With HSE06 hybrid DFT, we obtain for S incorporated on the C sublattice adjacent to a Si vacancy in 4H-silicon carbide (4H polytype, charge -1, spin 1/2, on the hexagonal site of C and the quasi-cubic site of Si, about C1 symmetry, nucleus: C with 3 Si at 1.79 Å, 3.41 Å from the atom with the most spin) an A_iso(¹³C) of 7.74 MHz, a dipolar ¹³C hyperfine coupling constant T (A∥ = a_iso + 2T) of 3.36 MHz, an integrated spin magnetization in the atom's Voronoi volume of 0.033 electrons, an atomic s spin population ρ_s (PAW sphere) of 0.002 electrons and a PAW-sphere p spin population of the atom of 0.017 electrons.